First-principles data

Calculations on Co$_{3}$Pd(1 0 0) in I4/mmm (5.4 Å film) with r²SCAN yield an E$_{surf}$ of 2.19 J m-2.